Calculated properties

We ran a mean-field microkinetic model on rev-vdW-DF2 (worse than guessing on published processes) on thermal ALD of Mo3Si on Si-terminated Mo3Si(110) from Mo(N(CH3)2)4, then SiH2I2 (doses: 10 Pa for 2 s then 100 Pa for 10 s, with 5 s purges) (remark: this model missed its lab check; growth from the precursor alone may be false; the model has no sink for the precursor's carbon, so any that stays limits growth; some by-products' volatility is assumed; saturation is unsure, as dense layers rebuild the surface; unlimited, CVD-like growth from an endless supply of gas, off the film's composition, with solid C favoured; the precursor alone deposits more if its residues can form a compound) and found that its net growth per cycle (GPC) of Mo at 200 °C is 0.21 atoms/nm² and its net growth per cycle (GPC) of Si at 200 °C is 0.43 atoms/nm².
We ran a mean-field microkinetic model on rev-vdW-DF2 (worse than guessing on published processes) on the thermal ALD cycle Mo(C₆H₆)₂ / purge / O₂ / purge for Mo on Mo(111) (doses: 10 Pa for 2 s then 100 Pa for 10 s, with 5 s purges) (remark: this model missed its lab check; the growth of metal is probably false, as such processes give oxides; the model has no sink for the precursor's carbon, so any that stays limits growth; saturation is unsure, as dense layers rebuild the surface; no growth of Mo, with solid MoO2 favoured; that may be false, as this functional puts deposition too far uphill; the lack of growth may be false, as a ligand can't leave in the model) and found that its net growth per cycle (GPC) of Mo at 100 °C is 0.00 atoms/nm² and its net growth per cycle (GPC) of Mo at 200 °C is 0.00 atoms/nm².
When thermal ALD of Mo5Si3 on Si-terminated Mo5Si3(110) from Mo((CH3)3CN)2(N(CH3)2)2, then SiH4, then H2 (doses: 10 Pa for 2 s then 100 Pa for 10 s then 100 Pa for 10 s, with 5 s purges) is calculated with a mean-field microkinetic model on optB88-vdW//rev-vdW-DF2 (worse than guessing on published processes) (remark: this model missed its lab check; growth from the precursor alone may be false; the model has no sink for the precursor's carbon, so any that stays limits growth; saturation is unsure, as dense layers rebuild the surface; no growth of Mo5Si3, with solid SiC favoured; that may be false, as this functional puts deposition too far uphill), the net growth per cycle (GPC) of Mo at 100 °C is 0.00 atoms/nm² and the net growth per cycle (GPC) of Si at 100 °C is 0.00 atoms/nm².